First-principles data

crystal & symmetry & case & functional & remark & result \\
\hline
anatase TiO2 & I41/amd & interstitial Ar, in the growth that favours it most, with chemical potentials relative to the elements of 0 eV for Ar & r2SCAN with HSE06 band edges & a lower state may be missing; the guest may have taken a host atom's site; not checked against measurements & formation energy with Fermi level at valence band top (charge +2) 1.73 eV; formation energy with Fermi level in mid gap 5.36 eV \\
zinc-blende ZnSe & F-43m & Co on the Zn site (CoZn), under the most favourable growth conditions for the dopant, Δμ_Co = 0 eV and Δμ_Zn = -1.05 eV relative to the elemental phases & r2SCAN with HSE06 band edges & not checked against measurements & formation energy with Fermi level at valence band top (charge 0) 0.04 eV; formation energy with Fermi level at valence band top (charge -1) 2.26 eV; formation energy with Fermi level in mid gap 0.04 eV \\
3C-SiC & F-43m & interstitial Al, in the growth that favours it most, with chemical potentials relative to the elements of 0 eV for Al & r2SCAN with HSE06 band edges & a lower state may be missing; not checked against measurements & formation energy with Fermi level at valence band top (charge +2) 2.73 eV \\
molybdenite (MoS2) & P63/mmc & Si on the S site (SiS), μi = μi(pure element) for every species & HSE & not converged with the cell's size; not checked against measurements & formation energy with Fermi level at valence band top (charge 0) 3.34 eV \\